With r²SCAN+rVV10, we obtain for LaNaPbTe3 (space group Imm2) (temperature: 300) a κL along c at room temperature (r2SCAN-BTE) of 0.88 W m⁻¹ K⁻¹.